Computed values

We ran r²SCAN on Al2O3/Mo(100) interface with a thin melt-quenched Al2O3 layer on bcc Mo (areal atomic density of layer 50 nm⁻², 2 samples averaged, 159 Å² periodic surface cell) (remark: a learned potential made the layer; the bare face reconstructs in this cell) and found that its average Mo–Al bond length between deposited atoms and the substrate is 2.95 Å and its average Mo–O bond length between deposited atoms and the substrate is 2.16 Å.